crystal	symmetry	case	theory	N(E) within ~0.4 eV of E<sub>F</sub> [states/eV per atom]
hexagonal Zr<sub>5</sub>Sb<sub>3</sub>Se	P6<sub>3</sub>/mcm, hexagonal	S at the Se position, 1 out of 4	rev-vdW-DF2	0.579